Cu2Al5 (P-1), (010) surface, 5.7 Å film by DFT-LDA => density of electronic states g(E) within roughly 0.2 eV on either side of the Fermi level 0.429 states/eV per atom
HfTi2 (P-6m2), (11-20) surface, 7.0 Å film by DFT (PBEsol) => density of electronic states g(E) within roughly 0.2 eV on either side of the Fermi level 1.852 states/eV per atom
orthorhombic NiPtSi₂ (Pmc2₁), (110) face, 8.8 Å thin film by r2SCAN meta-GGA => density of electronic states g(E) within roughly 0.2 eV on either side of the Fermi level 0.355 states/eV per atom
δ′-niobium nitride by DFT (PBE) => density of electronic states g(E) within roughly 0.2 eV on either side of the Fermi level 0.205 states/eV per atom, avg. Fermi velocity v_F 4.502 10⁵ m/s
hexagonal Co₆TiGe₆ (P6/mmm), (10-11) face, 11.4 Å thin film by DFT-LDA => density of electronic states g(E) within roughly 0.2 eV on either side of the Fermi level 0.763 states/eV per atom
orthorhombic CoFe₂Mn (Imm2) by DFT (PBE) => density of electronic states g(E) within roughly 0.2 eV on either side of the Fermi level 0.984 states/eV per atom, avg. Fermi velocity v_F 2.634 10⁵ m/s, spin polarisation near the Fermi level 32.22 %, maximum local spin moment 2.378 Bohr magnetons
WMo (Cmmm), (010) surface, 4.4 Å film by RPBE => density of electronic states g(E) within roughly 0.2 eV on either side of the Fermi level 1.042 states/eV per atom
tetragonal NiCoGeSi (P4mm), (110) face, 4.4 Å thin film by DFT (PBE) => density of electronic states g(E) within roughly 0.2 eV on either side of the Fermi level 0.791 states/eV per atom
AuCuSb (Pmm2), (010) surface, 14.7 Å film by DFT (PBEsol) => density of electronic states g(E) within roughly 0.2 eV on either side of the Fermi level 0.359 states/eV per atom
body-centered tetragonal tin (I4/mmm), (100) face, 10.9 Å thin film by DFT (PBE) (remark: doubtful) => density of electronic states g(E) within roughly 0.2 eV on either side of the Fermi level 0.508 states/eV per atom
Fe3NiB2 (Fmm2), (110) surface, 7.2 Å film by DFT (PBEsol) => density of electronic states g(E) within roughly 0.2 eV on either side of the Fermi level 0.685 states/eV per atom, spin polarisation near the Fermi level -32.37 %, maximum local spin moment 2.639 Bohr magnetons
Sr2N (R-3m), (11-20) surface, 3.9 Å film by DFT (PBE) (remark: doubtful) => density of electronic states g(E) within roughly 0.2 eV on either side of the Fermi level 0.383 states/eV per atom
trigonal Sn₄Cu₃Au (P-3m1) by PBE+D3(BJ) => density of electronic states g(E) within roughly 0.2 eV on either side of the Fermi level 0.348 states/eV per atom
monoclinic WReS₄ (Pm), freestanding sheet, 2 monolayers by LDA (VWN) => density of electronic states g(E) within roughly 0.2 eV on either side of the Fermi level 0.457 states/eV per atom
orthorhombic PbSr (Cmcm), (010) face, 6.2 Å thin film by r2SCAN meta-GGA => density of electronic states g(E) within roughly 0.2 eV on either side of the Fermi level 0.378 states/eV per atom
monoclinic Ni₃P₂Cl₂ (C2/m), (010) face, 4.7 Å thin film by optB88-vdW => density of electronic states g(E) within roughly 0.2 eV on either side of the Fermi level 0.811 states/eV per atom